- In$_{2}$AgAu$_{6}$, (100) slab, about 9 Å thick, with copper in place of the outermost indium: DFT-PBEsol electronic DOS in a window of about ±0.2 eV centered on the Fermi energy 0.297 states/eV per atom
- Ga$_{4}$CoRh$_{3}$ (110) [P4/mmm], 6.3 Å thin film: DFT-PBEsol γ$_{surf}$ 1.6 J/m2
- SnAg$_{5}$Se$_{6}$ [C2/m], neutral Se on the Ag site (SeAg) (site 2 of 3), 36-atom supercell: DFT-PBEsol electronic DOS in a window of about ±0.4 eV centered on the Fermi energy 0.402 states/eV per atom
- hexagonal perovskite barium nickelate, Se replacing Ni (SeNi), 1-in-6 replacement: DFT-PBEsol substitutional energy 0.9 eV
- AgCdAu$_{6}$Mn [Cm]: DFT-PBEsol average distance from Ag to its 12 nearest neighbors 2.898 angstrom, average distance from Cd to its 12 nearest neighbors 2.902 angstrom
- Pt$_{2}$PdSb$_{2}$ [R$\bar{3}$m], In replacing Sb (InSb), 1-in-14 replacement: rev-vdW-DF2 electronic DOS in a window of about ±0.4 eV centered on the Fermi energy 0.405 states/eV per atom
- Cu$_{3}$Pt [Pm$\bar{3}$m], Pb replacing Cu (PbCu), 1-in-24 replacement: rMS-RPBEl (remark: doubtful: it includes the strain energy of another functional's geometry) substitutional energy 0.5 eV
- GeO [Pca21], sheet, 2 layers: rVV10 electron affinity χ 3.0 eV
- B2 uranium arsenide: r2SCAN+SOC electronic DOS in a window of about ±0.2 eV centered on the Fermi energy 0.901 states/eV per atom, maximum local spin moment 2.659 Bohr magnetons, maximum absolute site-resolved orbital moment m$_{orb}$ 1.232 Bohr magnetons; vs expt.: UAs (NaCl type, Fm-3m): ordered moment 1.92 μB (for U, type I phase, just above the 63 K moment-jump transition, neutron diffraction)
- KIBr2 [R-3m], neutral Br vacancy, 28-atom cell: DFT-r2SCAN maximum displacement of a host atom from its unrelaxed position 1.272 angstrom
- La2Ir3AgSb4 [C222], Ga substituting for Sb (site 3 of 3), 1 in 12: DFT-r2SCAN substitutional energy 0.3 eV
- TaNbCrRu [P4mm], (110) surface, 10.9 Å film: DFT-PBEsol γ$_{surf}$ 3.0 J/m2
- PtPd8Sn2 [Immm]: DFT-HSE06 electronic DOS in a window of about ±0.4 eV centered on the Fermi energy 0.370 states/eV per atom
- LaHf2Pd9 [P4/mmm]: DFT-PBEsol electronic DOS in a window of about ±0.4 eV centered on the Fermi energy 0.130 states/eV per atom
- Cr$_{2}$Ti$_{4}$C$_{3}$N$_{3}$ [P3m1], neutral Cr on the Ti site (CrTi) (site 4 of 4), 48-atom supercell: DFT-HSE06 electronic DOS in a window of about ±0.4 eV centered on the Fermi energy 0.143 states/eV per atom, spin polarisation near the Fermi level -31.78 %, total spin magnetic moment of the cell 23.87 Bohr magnetons, maximum local spin moment 2.629 Bohr magnetons
- GaCr$_{6}$Ge [Pm$\bar{3}$], Pb replacing Ga (PbGa), 1-in-4 replacement: DFT (LDA) (remark: doubtful: it includes the strain energy of another functional's geometry) substitutional energy 3.0 eV
- In$_{4}$MgSr$_{5}$ (110) [P4/mmm], 11.4 Å thin film: SCAN+rVV10 WF 3.0 eV
- monoclinic gallium(III) sulfide, As replacing S (AsS) (site 1 of 3), 1-in-24 replacement: DFT-r2SCAN substitutional energy 2.0 eV
- HfSHBr [R3m], freestanding sheet, number of layers: 2: HSE06+D3 calculated minimum direct energy gap 1.732 eV, m$_{h}$* (harmonic average over directions) 0.547 m0
- SnNiPdTi (110) [F$\bar{4}$3m], 8.8 Å thin film: DFT-HSE06 (remark: doubtful: it includes the strain energy of another functional's geometry) γ$_{surf}$ 1.5 J/m2
- RhLiRbF$_{6}$ (11$\bar{2}$0) [P312], 10.5 Å thin film: DFT-HSE06 maximum local spin moment 0.582 Bohr magnetons
- MgCs$_{3}$H$_{5}$ [I4/mcm], Sb replacing Mg (SbMg), 1-in-4 replacement: DFT-HSE06 calculated largest eigenvalue gap in the neighborhood of the Fermi level 1.390 eV, calculated energy separation between the highest filled and lowest empty states 1.020 eV, total spin magnetic moment of the cell 1 Bohr magnetons, maximum local spin moment 0.287 Bohr magnetons
- GaNiPd [P4/nmm], Ag replacing Pd (AgPd), 1-in-8 replacement: DFT-r2SCAN electronic DOS in a window of about ±0.4 eV centered on the Fermi energy 0.552 states/eV per atom
- Ag$_{8}$Au [I4/mmm]: v2-sregTM (remark: doubtful: the k-mesh, or the interpolation on it, may be too coarse) electronic DOS in a window of about ±0.2 eV centered on the Fermi energy 0.257 states/eV per atom
- ordered TiIn$_{0.5}$Ga$_{0.5}$ (110) [P4/mmm], 4.1 Å thin film: PBEsol+DMFT long-time d-shell moment in the paramagnet (maximum over sites) 0.784 Bohr magnetons, max. d-shell μ$_{inst}$ 1.779 Bohr magnetons, mass enhancement m*/m 2.080
- Al$_{5}$Rh [I4/mcm]: DFT-r2SCAN electronic DOS in a window of about ±0.4 eV centered on the Fermi energy 0.295 states/eV per atom
- Mo$_{2}$SSe$_{2}$Te, freestanding sheet: DFT-r2SCAN unit-cell parameter a 3.342 angstrom, b-axis lattice constant 5.769 angstrom, thickness between the outermost atoms 3.578 angstrom
- MnCaF$_{5}$ [C2/c], Cd replacing Ca (CdCa), 1-in-4 replacement: DFT-PBEsol (remark: not the ground state) total spin magnetic moment of the cell 16 Bohr magnetons, maximum local spin moment 3.312 Bohr magnetons
- Al$_{2}$CuCo (110) [Fm$\bar{3}$m], 6.1 Å thin film: DFT (LDA) WF 4.8 eV
- Zr6Ti10PN15 [C222]: DFT-HSE06 electronic DOS in a window of about ±0.4 eV centered on the Fermi energy 0.339 states/eV per atom
- fluorite-type purple plague, Sn replacing Al (SnAl), 1-in-16 replacement: sX-LDA electronic DOS in a window of about ±0.4 eV centered on the Fermi energy 0.250 states/eV per atom
- SnTe (tin telluride) [Pnma], Se replacing Te (SeTe), 6.25% Se substitution: rVV10 electronic DOS in a window of about ±0.4 eV centered on the Fermi energy 0.079 states/eV per atom